DFT results

We ran OFR2 on Bi substituting for Hf in Ca2HfO4 in Pbam (1 in 4) (remark: doubtful) and found that its total magnetic moment per cell is 0.499 Bohr magnetons and its largest local spin magnetic moment μ_spin is 0.090 Bohr magnetons.

When a (311) slab of Li2O (approx. thickness 14 Å, Cu instead of the outermost Li) is calculated with PBEsol, the E_vac − E_CBM is 1.33 eV.